Calculated properties

- orthorhombic K2TlPO4 in #44, -1.5% biaxial strain in the (001) plane: PBEsol energy relative to the unstrained cell 2.295 meV/atom, mean in-plane stress, positive in tension -1.229 GPa
- Co2LiSi in Fm-3m, on the lattice of Co2FeSi: BEEF-vdW density of states within about 0.2 eV of the Fermi level 0.611 states/eV per atom, mean Fermi velocity 3.708 10⁵ m/s, shear modulus (Hill average) 89.88 GPa, Young's modulus (Hill average) 213.7 GPa, elastic constant C11 222.3 GPa, elastic constant C12 60.52 GPa
- rhombohedral Pt2Pb5 in #166: PBEsol bulk modulus 70 GPa
- SrZnO2 in R-3m, -1% biaxial strain in the (10-10) plane: PBEsol hole mass (harmonic mean over directions) 1.333 m_e, energy relative to the unstrained cell 1.743 meV/atom, mean in-plane stress, positive in tension -1.413 GPa